Calculated properties

| crystal | case | theory | remark | result |
|---|---|---|---|---|
| water-induced Si-O bond cleavage of the Si(CH2CH2CF3)(OH)2-OSiH3 cluster (low-k film or silane monolayer model) in aqueous solution | associative route in pure H₂O, 3 explicit waters in addition to the reactants | PBE0-D3(BJ)/SMD//B3LYP-D4 | this method missed its lab check | activation free energy at 25 °C (largest rise from the reactants or any earlier minimum) 99.4 kJ/mol; log10 of the Eyring rate constant per bond (s⁻¹) in pure water at 25 °C -4.6 |
| aqueous cleavage of the Si-O bond of Si(OH)2-O in the ring Si(OH)2O(SiH2O)4 (a cluster model of SiO2) by F⁻ with NH4⁺ | associative route in 1 M pre-associated etchant with 3 extra explicit solvent waters | LC-ωPBE-D3(BJ)/SMD//B3LYP-D4 | this method missed its lab check | activation free energy at 25 °C (largest rise from the reactants or any earlier minimum) 62.5 kJ/mol; decadic logarithm of the Eyring–Polanyi rate per bond in s⁻¹ at 25 °C with the pre-formed etchant complex at 1 mol dm⁻³ 1.8 |
| aqueous etching of the Si-C bond of Si(OH)F2-CH2SiH3, a cluster model of SiC or SiCO, by a pair of HF molecules | second alternative pathway (not the lowest found), associative, +3 explicit H2O, 1 M etchant preassociated | DLPNO-CCSD(T)/CBS//B3LYP-D4 plus ωB97M-V/SMD solvation | this method missed its lab check | activation free energy at 25 °C (largest rise from the reactants or any earlier minimum) 157.3 kJ/mol |
| OH⁻-induced Ge–Ge cleavage of Ge(GeH3)(OH)F-GeH3 in water (cluster model for Ge) | 3 additional explicit water molecules, 1 M etchant, associative mechanism | ωB97M-V/SMD//B3LYP-D4 | this method missed its lab check; ωB97M-V's barriers for Ge and SiGe are far above those from measured etch rates | activation free energy at 25 °C (largest rise from the reactants or any earlier minimum) 80.0 kJ/mol; log10 of the reaction rate per bond in 1/s from the Eyring equation at 25 °C with 1 M etchant -1.2; log_10 of the per-bond second-order Eyring rate constant (M⁻¹ s⁻¹) at 25 °C in the dilute limit 1.1 |
| aqueous-phase Si–O bond scission by HF + H3O⁺ in the SiO2 model cluster Si(OH)3-OSi(OH)2F | microsolvated by 3 additional H2O, c(preassociated etchant) = 1 mol/L, competing associative path, not the lowest path found | LC-ωPBE-D3(BJ)/SMD//B3LYP-D4 | this method missed its lab check | activation free energy at 25 °C (largest rise from the reactants or any earlier minimum) 65.0 kJ/mol |
| HF-induced Ti–N bond rupture in the oxidized titanium nitride surface model TiF3-NHTi(OH)3 under aqueous conditions | 3 additional explicit H₂O, etchant at 1 mol L⁻¹, path starting with binding of the new group at the metal center | ωB97M-V/C-PCM//B3LYP-D4 | this method missed its lab check; the metal has fewer neighbors than in many solids, so may react far more easily than its film; the metal may hold too few waters; ωB97M-V's barriers on metals are below measured ones; forms with a further bridge, which can be much lower, were left out | activation free energy at 25 °C (largest rise from the reactants or any earlier minimum) 31.8 kJ/mol; log10 of the reaction rate per bond in 1/s from the Eyring equation at 25 °C with 1 M etchant 7.2 |
| wet-etch step in which aqueous OH⁻ breaks the Si-O bond of the SiO2 cluster model Si(OH)2F-OSiH3 | 4 additional explicit water molecules, 1 M etchant, associative mechanism | r²SCAN-D4/SMD//B3LYP-D4 | this method missed its lab check | activation free energy at 25 °C (largest rise from the reactants or any earlier minimum) 58.5 kJ/mol; log10 of the reaction rate per bond in 1/s from the Eyring equation at 25 °C with 1 M etchant 2.5 |
| hydrolytic cleavage of the zirconium–oxygen bond of the ZrO2 model compound Zr(OH)3-OZr(OH)3 by H2O in an aqueous medium | neat H₂O, hydrolytic route, 2 added explicit H₂O | LC-ωPBE-D3(BJ)/SMD//B3LYP-D4 | this method missed its lab check; rough, as its top isn't a saddle; the metal has fewer neighbors than in many solids, so may react far more easily than its film; the metal may hold too few waters; ωB97M-V's barriers on metals are below measured ones; forms with a further bridge, which can be much lower, were left out | activation free energy at 25 °C (largest rise from the reactants or any earlier minimum) 48.5 kJ/mol; log10 of the Eyring rate constant per bond (s⁻¹) in pure water at 25 °C 4.3 |
| aqueous cleavage of the Si-N bond of SiCl(OH)2-NHSiH3 (a cluster model of nitride with leftover Cl) by H2PO4⁻ | 3 additional explicit water molecules, 1 M etchant, associative mechanism | r²SCAN-D4/SMD//B3LYP-D4 | this method missed its lab check; ωB97M-V's Si-N barriers are far below those from measured etch rates | activation free energy at 25 °C (largest rise from the reactants or any earlier minimum) 17.2 kJ/mol; log10 of the reaction rate per bond in 1/s from the Eyring equation at 25 °C with 1 M etchant 9.8 |
| aqueous cleavage of the Si-O bond of Si(OH)2-O in the ring Si(OH)2O(SiH2O)4 (a cluster model of SiO2) by HF with HCl | microsolvated by 3 additional H2O, c(preassociated etchant) = 1 mol/L, competing associative path, not the lowest path found | ωB97M-V/C-PCM//B3LYP-D4 | this method missed its lab check | activation free energy at 25 °C (largest rise from the reactants or any earlier minimum) 64.8 kJ/mol |
| Ge–Ge bond oxidation in Ge(OH)2F-GeH3 (a germanium cluster model) by H2O2 in aqueous solution | microsolvated by 3 additional H2O, etchant at 1 M, multistep oxidative route, not the lowest identified | r²SCAN-D4/SMD//B3LYP-D4 | this method missed its lab check; ωB97M-V's barriers for Ge and SiGe are far above those from measured etch rates | activation free energy at 25 °C (largest rise from the reactants or any earlier minimum) 64.3 kJ/mol |
| the aqueous cleavage of the Si-O bond of Si(OH)3-OB(OH)3⁻ (a cluster model of borosilicate glass) by water (helped by NH3) | 3 further explicit waters, etchant at 1 mol/L, an alternative to the lowest path found, associative path | ωB97M-V/SMD//B3LYP-D4 | this method missed its lab check | activation free energy at 25 °C (largest rise from the reactants or any earlier minimum) 65.9 kJ/mol |